Computed values

Calculations on Ra$_{4}$Sr$_{2}$Se$_{5}$S (space group C2/m) with PBEsol yield a shear modulus (Hill average) of 22.59 GPa, a Young's modulus (Hill average) of 57.02 GPa, a highest zone-centre vibration of the computed cell of 184.8 cm⁻¹, an energy of mixing from Ra2SrS3 and Ra2SrSe3 in the Immm structure of 3.641 meV/atom, a Poisson's ratio (Hill average) of 0.262 and a longitudinal speed of sound in a polycrystal of 3.431 km/s.

With SevenNet-l3i5 (machine-learned potential), we obtain for HfZrAu$_{4}$Cu$_{2}$Zn$_{4}$ (space group C2/m) (remark: doubtful: it relaxed to a cell whose proportions differ from the given one's by over 8%) a shear modulus (Hill average) of 13.95 GPa, a Young's modulus (Hill average) of 40.14 GPa, a highest zone-centre vibration of the computed cell of 192.9 cm⁻¹, an energy of mixing from ZrAu2CuZn2 and HfAu2CuZn2 in the P-3m1 structure of -0.774 meV/atom, a Poisson's ratio (Hill average) of 0.439 and a longitudinal speed of sound in a polycrystal of 3.277 km/s.